Simulation summary

formula, case, theory, remark, energy change from the isolated neutral dangling bond and gaseous H₂O to the final state [eV]
Si DB with Si_2O backbonding near the HfSiO₄/Si(001) interface, "0.7 Å into the Si from interface 1, the upper (001) face of Si against HfSiO4, total charge 0, reaction: Si• + H2O → Si-OH + H", LC-ωPBE, "one path at one site in one model; the released atom ends up bonded, not free; not checked against measurements", -0.63